Simulation summary

Calculations on Ni₄Co₃Fe [Immm, orthorhombic] with vdW-DF-C09 yield a magnetic moment of 1.25 μB per atom.